Calculated properties

r²SCAN+U shifted to the HSE06 gap gives Hg2CrPaO6 in R-3 a calculated absorption threshold measured from the band-gap energy of 0.88 eV, a photon energy at which the direct absorption coefficient reaches 10 μm⁻¹ of 4.16 eV, an optical absorption coefficient for vertical transitions at a wavelength of 589 nm of 0.00 per μm and an ideal solar cell efficiency for a 0.5 μm thick absorber with direct absorption only of 4.0 %.